Calculated properties

DFT (r2SCAN) run on LiAg3 (P6_3/mmc), neutral lithium interstitial (Li(i)), under +3% of biaxial strain in the (0001) plane, 24-atom cell, Ag-rich (remark: doubtful: it includes the strain energy of another functional's geometry) finished: formation enthalpy = 1.61 eV